Computed values

beta-gallium oxide, Ga-site Zn paired with O-site Cl, charge +1, spin 1/2, on the Ga site with 4 O at a mean 1.84 Å and the O site with 3 Ga at a mean 1.91 Å, about C1 symmetry, nucleus: Ga with 4 O at 1.82 to 1.90 Å, 1.9 Å from the atom with the most spin | DFT-HSE06 (remark: the isotropic part lacks core polarization) | principal ⁶⁹Ga hyperfine value (smallest in size): -55.3 MHz | principal ⁶⁹Ga hyperfine value (middle in size): -56.7 MHz | principal ⁶⁹Ga hyperfine value (largest in size): -58.6 MHz
wurtzite gallium nitride (P63mc, no. 186), Ga-site Ge paired with Ga-site Fe, charge +1, spin 5/2, about Cs symmetry, nucleus: Ga with 4 N at 1.95 Å, 3.19 Å from the atom with the most spin | DFT-HSE06 (remark: the isotropic part lacks core polarization) | principal ⁶⁹Ga hyperfine value (smallest in size): 3.77 MHz | principal ⁶⁹Ga hyperfine value (middle in size): 4.49 MHz | principal ⁶⁹Ga hyperfine value (largest in size): 7.55 MHz
3C-gallium phosphide, H in an interstitial position paired with Ga-site Si, charge +1, spin 1/2, about C3v symmetry, nucleus: Ga with 4 P at 2.34 to 2.37 Å, 6.49 Å from the atom with the most spin, mean of 3 alike | DFT-HSE06 (remark: this charge is never the stable one; the isotropic part lacks core polarization) | principal ⁶⁹Ga hyperfine value (smallest in size): 45.1 MHz | principal ⁶⁹Ga hyperfine value (middle in size): 46.0 MHz | principal ⁶⁹Ga hyperfine value (largest in size): 54.9 MHz